Simulation summary

With LAK on r²SCAN geometries, we obtain for an O atom (bonded to 1 In, 2 Ga and 1 Zn; 2.98 Å from the defect) at an O vacancy (charge +2; the missing O was bonded to 1 In and 2 Zn; nearest metals Zn at 2.2 Å, In at 2.4 Å, Zn at 3.0 Å, Ga at 3.1 Å and Ga at 3.2 Å) in InGaZnO$_{4}$ in a low-density amorphous state at 5.24 g/cm³ (remark: such values missed their lab check; a learned potential made the glass) a quadrupole coupling C_Q of ¹⁷O of -2.25 MHz.